{"compound": "LiIn4AlS8", "space_group": "F-43m", "method": "DFT (r2SCAN)", "mass density [g/cc]": 4.13, "energy relative to competing phases [meV atom⁻¹]": 35, "E_coh per atom [eV per atom]": 3.68}
{"compound": "Ba3GaN3", "space_group": "P6_3/m", "system": "temperature: 300", "method": "DFT (r2SCAN)", "maximum directional lattice thermal conductivity at 300 K from the Boltzmann transport equation with r2SCAN [W/m·K]": 3.29, "directionally averaged lattice thermal conductivity κl at 300 K for a monoisotopic composition (Peierls–Boltzmann equation, r2SCAN) [W/m·K]": 2.34, "relative weight of four-phonon processes in the scattering of heat-conducting phonons at 300 K (r2SCAN Boltzmann transport) [%]": 10.3, "phonon mean free path at which the normalized cumulative κL reaches 0.5 (BTE with r2SCAN, T = 300 K) [nm]": 22.5, "phononic thermal conductivity κph parallel to the crystallographic a axis at 300 K from the BTE at the r2SCAN level [W/m·K]": 1.86, "b-axis lattice thermal conductivity at 300 K from the Boltzmann transport equation with r2SCAN [W/m·K]": 1.86}
{"compound": "Cu3Ta7O19", "space_group": "P6_3/m", "method": "r2SCAN+rVV10", "K0 [GPa]": 218}
{"compound": "K3(O2)I", "space_group": "P4/mmm", "method": "r2SCAN+rVV10", "calculated band gap [eV]": 1.8}
{"compound": "RbLi3Lu2O5", "space_group": "Cmcm", "system": "(001) surface", "method": "DFT (r2SCAN)", "surface energy σ [J m⁻²]": 0.8}
{"compound": "Li2Ca5Si4S8", "space_group": "P-3m1", "method": "r2SCAN+rVV10", "calculated band gap [eV]": 1.2}
{"compound": "ordered Mg0.5Cd0.5Ag3", "space_group": "Fm-3m", "method": "DFT (r2SCAN)", "shear modulus μ [GPa]": 30, "E-modulus [GPa]": 81}
{"compound": "ordered Mg0.25Hg0.75S", "space_group": "I-42m", "method": "hybrid DFT (HSE06)", "calculated lowest direct bandgap [eV]": 1.37}
{"compound": "Hf3Se4", "space_group": "P6_3/m", "system": "(11-20) surface", "method": "DFT (r2SCAN)", "surface energy σ [J m⁻²]": 0.8}
{"compound": "Sr2LaNb4SbO8", "space_group": "P2_1/m", "system": "temperature: 300", "method": "Boltzmann equation in r2SCAN", "direction-averaged lattice contribution to the thermal conductivity at 300 K from Boltzmann transport theory at the r2SCAN level [W/m·K]": 8.96, "minimum over directions of the r2SCAN lattice thermal conductivity (LTC) at 300 K [W/m·K]": 1.56, "r2SCAN anisotropy ratio (max/min) of the lattice thermal conductivity κL at 300 K": 8.2, "mean fractional phonon linewidth ⟨Γ/ω⟩ at T = 300 K from r²SCAN [%]": 0.8, "fractional contribution of intermode tunnelling to κph at T = 300 K from the phonon Boltzmann equation in r2SCAN [%]": 3.16}
{"compound": "CaGeN2", "space_group": "P4_12_12", "method": "DFT (r2SCAN)", "net magnetization [μ_B/atom]": 0.0}
{"compound": "Li4Ba3As4", "space_group": "Immm", "method": "DFT (r2SCAN)", "K0 [GPa]": 39}